When SrLa2Rh9 (R-3m) is calculated with r2SCAN, the lattice constant a is 5.341 Å and the lattice constant c is 26.40 Å.

When Sr2Zn7Al (P-4m2) is calculated with r2SCAN, the lattice constant a is 4.345 Å and the lattice constant c is 10.65 Å.

We ran HSE06 on the point defect Al_Cd in Rb2CdSbH (P2_1/m) (substituted fraction x = 1/6) and found that its lattice constant a is 7.514 Å, its lattice constant b is 4.715 Å, its lattice constant c is 10.69 Å, its mean distance from the doped site to its nearest neighbour is 1.681 Å and its change in volume per atom is 0.635 %.

When C substituting for N in Ti3Ga2N (P4132) (1 in 4) is calculated with r2SCAN, the lattice constant a is 6.854 Å, the mean distance from the doped site to its 6 nearest neighbours is 2.154 Å and the change in volume per atom is 0.855 %.

When Mg2Cd3S3Te2 (R3m) is calculated with HSE06, the lattice constant a is 4.299 Å, the lattice constant c is 52.97 Å, the density is 4.332 g/cm³, the mean distance to the nearest neighbour is 2.572 Å and the shortest distance between two atoms is 2.447 Å.

When Sc2IrBiO8 (Cmmm) is calculated with r2SCAN (remark: not the ground state), the lattice constant a is 6.673 Å, the lattice constant b is 6.835 Å and the lattice constant c is 6.431 Å.

We ran r2SCAN on the point defect Pd_Co in Mn2CoGa (F-43m) (substituted fraction x = 1/8) and found that its lattice constant a is 5.935 Å, its mean distance from the doped site to its 8 nearest neighbours is 2.632 Å and its change in volume per atom is 2.155 %.

When a (111) film of PdIn2 (about 7 Å thick) is calculated with PBEsol, the lattice constant a is 4.494 Å, the mean distance to the nearest neighbour is 2.734 Å and the height between the outermost atoms is 5.450 Å.

We ran r2SCAN on Cu substituting for V (6-fold site) in V3B2 (P4/mbm) (16.7% Cu) and found that its lattice constant a is 5.675 Å, its lattice constant c is 3.041 Å, its mean distance from the doped site to its 6 nearest neighbours is 2.275 Å and its change in volume per atom is 0.200 %.

We ran HSE06 on InGa7P2As6 (Cm) and found that its lattice constant a is 4.003 Å, its lattice constant b is 6.943 Å and its lattice constant c is 13.80 Å.

We ran r²SCAN+D3(BJ) on Nb2WMoS8 (Pm) and found that its lattice constant a is 5.653 Å, its lattice constant b is 3.259 Å and its lattice constant c is 12.18 Å.

When K2SbBr5 (C2) is calculated with PBEsol, the lattice constant a is 13.96 Å, the lattice constant b is 6.042 Å, the lattice constant c is 9.272 Å, the density is 3.005 g/cm³, the mean distance to the nearest neighbour is 2.843 Å and the β of the conventional cell is 122.1 °.

We ran r²SCAN+D3(BJ) on the point defect Te_I (site 2 of 8) in 8H polytype of cadmium iodide (P3m1) (substituted fraction x = 1/24) and found that its lattice constant a is 4.274 Å, its lattice constant c is 27.46 Å, its mean distance from the doped site to its 3 nearest neighbours is 2.884 Å and its change in volume per atom is -0.042 %.

We ran r2SCAN on the point defect Zr_V in corundum-type vanadium sesquioxide (substituted fraction x = 1/16) and found that its lattice constant a is 5.022 Å, its lattice constant c is 14.04 Å, its mean distance from the doped site to its 6 nearest neighbours is 2.097 Å and its change in volume per atom is 2.160 %.

We ran r2SCAN on Pt substituting for Rh (site 4 of 4) in ScNb2Rh9 (P4/mmm) (2.78% Pt) and found that its lattice constant a is 3.879 Å, its lattice constant c is 11.64 Å, its mean distance from the doped site to its 12 nearest neighbours is 2.758 Å and its change in volume per atom is 0.167 %.

When Sr2AsI (R-3m) is calculated with r2SCAN, the lattice constant a is 4.614 Å and the lattice constant c is 23.54 Å.

When MgZnSe2 (Cm) is calculated with r2SCAN, the lattice constant a is 21.45 Å, the lattice constant b is 4.099 Å and the lattice constant c is 6.684 Å.

We ran HSE06 on Mg2GeSiN4 (Pmn2_1) and found that its lattice constant a is 6.128 Å, its lattice constant b is 5.696 Å, its lattice constant c is 5.077 Å, its density is 3.848 g/cm³, its mean distance to the nearest neighbour is 1.833 Å and its shortest distance between two atoms is 1.736 Å.

We ran r2SCAN on Sc2InN3 (Pmmn) and found that its lattice constant a is 3.230 Å, its lattice constant b is 4.554 Å, its lattice constant c is 9.627 Å, its density is 5.788 g/cm³, its mean distance to the nearest neighbour is 2.245 Å and its shortest distance between two atoms is 2.214 Å.

We ran r2SCAN on Y8Ti (I4/mmm) and found that its lattice constant a is 10.63 Å, its lattice constant c is 4.937 Å, its density is 4.519 g/cm³, its mean distance to the nearest neighbour is 3.398 Å and its shortest distance between two atoms is 3.346 Å.

When stannite Cu2CdSiTe4 (I-42m) is calculated with r2SCAN, the lattice constant a is 6.151 Å and the lattice constant c is 11.84 Å. As measured, it has a = 6.073 Å (tetragonal).

When the point defect Mg_Ga (site 1 of 2) in 2H ε-gallium selenide (substituted fraction x = 1/16) is calculated with r²SCAN+D3(BJ), the lattice constant a is 3.787 Å, the lattice constant c is 15.75 Å, the mean distance from the doped site to its 4 nearest neighbours is 2.526 Å and the change in volume per atom is -0.419 %.

When the point defect P_Te in HfZrCTe (P6_3mc) (substituted fraction x = 1/8) is calculated with r2SCAN, the lattice constant a is 3.526 Å, the lattice constant c is 13.05 Å, the mean distance from the doped site to its 6 nearest neighbours is 2.809 Å and the change in volume per atom is -1.779 %.

We ran r²SCAN+D3(BJ) on Nb2MoVS8 (Pmm2) and found that its lattice constant a is 3.267 Å, its lattice constant b is 12.14 Å and its lattice constant c is 5.649 Å.